Calculated properties

| crystal | symmetry | case | method | remark | result | experiment |
|---|---|---|---|---|---|---|
| VZrC2 | P4/mmm | biaxial ε∥ = +1.5%, (001) plane | PET-OMat-S (machine-learned potential) | - | volume 11.4 Å³/atom | - |
| ordered Hf0.5Zr0.5O2 | P-4m2 | biaxial ε∥ = -2%, (001) plane | RPBE | - | energy relative to the unstrained cell 16.00 meV/atom; mean in-plane stress, positive in tension -10.98 GPa | - |
| InB2N3 | Cmc2_1 | biaxial ε∥ = +1.5%, (100) plane | PET-OMAD-S (machine-learned potential) | - | volume 8.5 Å³/atom | - |
| Y2GeSiO7 | Cm | - | DFT-PBE | doubtful | hole mass (harmonic mean over directions) 2.921 m_e | - |
| Fe2ReYSi2 | Cmmm | with the lattice vectors of YReRu2Si2 | optB88-vdW | - | net magnetic moment 0.58 μB/atom | - |
| Y2AsPSe8 | I-4m2 | - | PW91 | doubtful | density of states within about 0.4 eV of the Fermi level 0.262 states/eV per atom | - |
| ZrSi4GeN8 | I-4 | +1.6% biaxial strain in the (001) plane, other dimensions held | DFT-PBE | - | energy relative to the unstrained cell 8.520 meV/atom; mean in-plane stress, positive in tension 7.601 GPa | - |
| spinel magnesium orthosilicate | - | biaxial ε∥ = -3%, (001) plane | DFT-PBE | - | theoretical smallest direct gap 5.242 eV | unstrained Mg2SiO4 (forsterite, Pnma): band gap = 8.7 eV (300 K, normal-incidence specular reflectance) |